Computed values

gaseous Hf(C5Me5)(CH6B)3 (CH6B has SMILES [BH3-]C), from the crystal with space group P43, 4 formula units per primitive cell, hypothetical packing copied from the Zr analogue | rev-vdW-DF2 | electric dipole moment: 4.08 D | mean r(Hf–C): 2.514 Å | mean r(Hf–B): 2.339 Å
elementary step Ru(C$_2$H$_5$)* + O* → Ru(C$_2$H$_4$)* + OH* on Ru(10$\bar{1}$1) | optB88-vdW//rev-vdW-DF2 (remark: this method puts whole depositions too far uphill) | reaction energy relative to isolated adsorbed species, without coadsorbate interactions: 0.31 eV